Simulation summary

Compound	System	Functional	Remark	Piezoelectric coefficient e$_{33}$ [C m⁻²]	Piezoelectric coefficient e$_{31}$ [C m⁻²]	Piezoelectric coefficient e$_{32}$ [C m⁻²]	Piezoelectric coefficient e$_{15}$ [C m⁻²]	Piezoelectric coefficient e$_{24}$ [C m⁻²]
polar orthorhombic (Pca21) Hf$_{0.25}$Zr$_{0.75}$O$_{2}$ with Mg on 3.12% of the cation sites and compensating vacancies on 1.56% of the O sites	stress-free, one Zr$_{24}$Hf$_{7}$MgO$_{63}$ SQS, monodomain, 1 = long axis, 3 = polarization direction with fluorite as the nonpolar reference	LDA	not checked against measurements	-1.54	-0.99	-1.57	-0.15	0.76